Calculated properties

compound & symmetry & theory & result \\
\hline
PbAt2 & R-3m & r2SCAN+rVV10 & 6s-projected electron count per Pb site in the occupied bands 2.0; barycentre of the filled part of the Pb 6s band referenced to the valence band edge E$_v$ -7.43 eV; 6p-projected electron count per Pb site in the occupied bands 1.7; barycentre of the filled part of the Pb 6p band referenced to the valence band edge E$_v$ -2.80 eV; 6p-projected electron count per At site in the occupied bands 5.2; barycentre of the filled part of the At 6p band referenced to the valence band edge E$_v$ -1.67 eV \\
SnMgSr & P6$_3$mc & r²SCAN & 5s-projected electron count per Sn site in the occupied bands 1.7; centroid of the occupied Sn 5s PDOS (E$_F$ = 0) -7.44 eV; 5p-projected electron count per Sn site in the occupied bands 4.4; centroid of the occupied Sn 5p PDOS (E$_F$ = 0) -1.93 eV \\
La3Ag2In9 & Immm & r²SCAN & 5d-projected electron count per La site in the occupied bands 2.2; centroid of the occupied La 5d PDOS (E$_F$ = 0) -2.01 eV; 4f-projected electron count per La site in the occupied bands 0.1; centroid of the occupied La 4f PDOS (E$_F$ = 0) -1.46 eV; 4d-projected electron count per Ag site in the occupied bands 9.7; centroid of the occupied Ag 4d PDOS (E$_F$ = 0) -5.27 eV \\
YNi8Si3 & C2/c & r²SCAN & 4d-projected electron count per Y site in the occupied bands 2.2; centroid of the occupied Y 4d PDOS (E$_F$ = 0) -3.06 eV; 3d-projected electron count per Ni site in the occupied bands 8.9; centroid of the occupied Ni 3d PDOS (E$_F$ = 0) -2.17 eV; 3p-projected electron count per Si site in the occupied bands 3.1; centroid of the occupied Si 3p PDOS (E$_F$ = 0) -4.64 eV \\
TlPd$_5$P & P4/mmm & r²SCAN & 3p-projected electron count per P site in the occupied bands 3.5; centroid of the occupied P 3p PDOS (E$_F$ = 0) -5.34 eV \\
Zn$_2$Pd$_3$La$_2$ & C2/m & r²SCAN & 5d-projected electron count per La site in the occupied bands 2.3; centroid of the occupied La 5d PDOS (E$_F$ = 0) -2.20 eV; 4f-projected electron count per La site in the occupied bands 0.2; centroid of the occupied La 4f PDOS (E$_F$ = 0) -2.01 eV; 4d-projected electron count per Pd site in the occupied bands 9.4; centroid of the occupied Pd 4d PDOS (E$_F$ = 0) -3.01 eV \\
K2AgCu3F12 & Cm & r²SCAN & 2p-projected electron count per F site in the occupied bands 5.7; centroid of the occupied F 2p PDOS (E$_F$ = 0) -3.89 eV \\
C$_{16}$H$_{30}$N$_2$NiO$_{10}$ & P$\bar{1}$ & r2SCAN+rVV10 & 2p-projected electron count per N site in the occupied bands 3.5; barycentre of the filled part of the N 2p band referenced to the valence band edge E$_v$ -5.55 eV; 1s-projected electron count per H site in the occupied bands 0.6; barycentre of the filled part of the H 1s band referenced to the valence band edge E$_v$ -6.26 eV; 3d-projected electron count per Ni site in the occupied bands 8.3; barycentre of the filled part of the Ni 3d band referenced to the valence band edge E$_v$ -1.75 eV \\
NiCrNb & Amm2 & r²SCAN & 4d-projected electron count per Nb site in the occupied bands 4.3; centroid of the occupied Nb 4d PDOS (E$_F$ = 0) -2.26 eV; 3d-projected electron count per Cr site in the occupied bands 5.1; centroid of the occupied Cr 3d PDOS (E$_F$ = 0) -2.15 eV; 3d-projected electron count per Ni site in the occupied bands 8.7; centroid of the occupied Ni 3d PDOS (E$_F$ = 0) -2.47 eV \\
C$_8$H$_{12}$NO$_5$PS$_2$ & P2$_1$/m & r2SCAN+rVV10 & 2p-projected electron count per O site in the occupied bands 4.7; barycentre of the filled part of the O 2p band referenced to the valence band edge E$_v$ -3.73 eV; 2p-projected electron count per N site in the occupied bands 4.3; barycentre of the filled part of the N 2p band referenced to the valence band edge E$_v$ -4.62 eV; 3p-projected electron count per S site in the occupied bands 3.1; barycentre of the filled part of the S 3p band referenced to the valence band edge E$_v$ -2.18 eV \\
Mo$_5$W$_4$ & I4/mmm & r²SCAN & 5d-projected electron count per W site in the occupied bands 4.8; centroid of the occupied W 5d PDOS (E$_F$ = 0) -3.16 eV; 4d-projected electron count per Mo site in the occupied bands 5.2; centroid of the occupied Mo 4d PDOS (E$_F$ = 0) -3.06 eV \\
RuPdMnO$_6$ & C2/c & r2SCAN+U & 2p-projected electron count per O site in the occupied bands 4.8; barycentre of the filled part of the O 2p band referenced to the valence band edge E$_v$ -3.71 eV \\